K₃Ba₃Bi₂Sb [Imm2] | HSE06 | calculated Eg^dir 1.46 eV
AgNiF3 [Cmcm] | HSE06 | band gap narrowing due to parallel spin alignment (HSE06) 0.04 eV | HSE06 band gap in the ferromagnetic state 3.68 eV
CrBeB4 [F-43m] | PBE | volume per atom 6.6 Å³ per atom
Ba₂Pb₂BiO₈ [C2/m] | r2SCAN | calculated band gap Eg 0.00 eV